Computed values

[PET-OMat-S (machine-learned potential)] MnPt5 in #65: ΔHf = -0.3 eV per atom
[vdW-DF-cx] Sr2Ca2SiGeO8 in #5 (remark: doubtful: it includes the strain energy of another functional's geometry): ΔHf = -2.9 eV per atom
[DFT-LDA] HfV2S4Se2 in #164 (remark: doubtful): ΔHf = -1.1 eV per atom
[optB88-vdW] Li2AgAsS4 in #121: ΔHf = -0.7 eV per atom
[HSE06 hybrid DFT] Mg2ScWS3O3 in #1: ΔHf = -1.9 eV per atom
[PET-OMAD-S (machine-learned potential)] Au10SnGe in #2: ΔHf = 0.0 eV per atom
[DFT-LDA] Li2MgZnSb2 in P-4m2: ΔHf = -0.5 eV per atom
[DFT-LDA] Al2Se3 in R-3m: ΔHf = -0.8 eV per atom; vs lab value: Al2Se3 (phase not stated): formation enthalpy -135 kcal/mol (298 K)
[r2SCAN meta-GGA] NaPbSeCl in #160: ΔHf = -1.3 eV per atom
[HSE06 hybrid DFT] TiSiO4 in #119 (remark: doubtful: it includes the strain energy of another functional's geometry): ΔHf = -3.1 eV per atom
[HSE06 hybrid DFT] Sr3PbTe4 in P4/mmm (remark: doubtful: it includes the strain energy of another functional's geometry): ΔHf = -1.6 eV per atom
[DFT-LDA] PCl3 in #2 (remark: doubtful: it includes the strain energy of another functional's geometry): ΔHf = -0.8 eV per atom
[PET-MAD-S 1.6 (machine-learned potential)] Lu4Se5S in #2: ΔHf = -2.1 eV per atom
[DFT (PBEsol)] LaSF in #187: ΔHf = -3.1 eV per atom
[HSE06 hybrid DFT] TiZr4Zn3 in #123 (remark: doubtful: it includes the strain energy of another functional's geometry): ΔHf = -0.2 eV per atom
[PET-MAD-S 1.6 (machine-learned potential)] HfTi2C3 in #164: ΔHf = -0.8 eV per atom
[r2SCAN meta-GGA] KPF6 in #148: ΔHf = -3.0 eV per atom; vs lab value: KPF6 (phase not stated): formation enthalpy -2350.6 kJ/mol
[r2SCAN meta-GGA] MgZn3Sn4As8 in #1: ΔHf = -0.3 eV per atom
[r²SCAN+D3(BJ)-ATM] Mg2CdZnO4 in P-4m2 (remark: doubtful: it includes the strain energy of another functional's geometry): ΔHf = -2.1 eV per atom
[PET-OMat-S+D3(BJ) (machine-learned potential)] BeHg3S4 in #121: ΔHf = -0.4 eV per atom
[MACE-MPA-0 (machine-learned potential)] Ti4RhAg in #123: ΔHf = -0.3 eV per atom
[PET-OMAD-S (machine-learned potential)] Ta3NbAsN3 in #8: ΔHf = -0.9 eV per atom
[r2SCAN meta-GGA] BaMgAg2Te2F2 in #99: ΔHf = -1.8 eV per atom
[rev-vdW-DF2] TaW3C2N2 in P3m1 (remark: doubtful: it includes the strain energy of another functional's geometry): ΔHf = -0.3 eV per atom
[PET-OMat-S (machine-learned potential)] Ta2WMoC4 in #38: ΔHf = -0.2 eV per atom
[HSE06 hybrid DFT] VRh2 in Cmcm: ΔHf = -0.4 eV per atom
[HSE06 hybrid DFT] Re2GaC in R3m: ΔHf = 0.3 eV per atom
[BEEF-vdW] ScHf3N2S2 in #156: ΔHf = -1.6 eV per atom
[PET-OMAD-S (machine-learned potential)] InGa2AlP4 in #8: ΔHf = -0.4 eV per atom
[rVV10] MgV2O2F8 in #12: ΔHf = -3.0 eV per atom
[MACE-MPA-0 (machine-learned potential)] LaIr3Cu2 in #191: ΔHf = -0.3 eV per atom
[PET-MAD-S 1.6 (machine-learned potential)] ZrSn3S8 in R-3m: ΔHf = -0.8 eV per atom